Calculated properties

| Formula | Space group | Functional | Formation enthalpy [eV atom⁻¹] |
|---|---|---|---|
| Mg13TlPb5 | P3m1 | r2SCAN meta-GGA | -0.09 |